DFT (PBEsol) run on Pd3PrS4 (Pm-3n, no. 223) finished: N(E) within ~0.4 eV of E_F = 0.836 states/eV per atom, DOS spin polarization near E_F = 65.39 %, highest spin magnetic moment among all atomic sites = 1.862 Bohr magnetons
DFT (r2SCAN) run on Y4SiSeS2 (P2/m), neutral Se vacancy, 32-atom cell finished: N(E) within ~0.4 eV of E_F = 0.336 states/eV per atom
r2SCAN+SOC run on Sc4P3Te (P63/mmc) finished: N(E) within ~0.4 eV of E_F = 0.269 states/eV per atom
hybrid DFT (HSE06) run on MgYNiCu (F-43m), Cd substituting for Mg, 1 in 8 finished: N(E) within ~0.4 eV of E_F = 0.549 states/eV per atom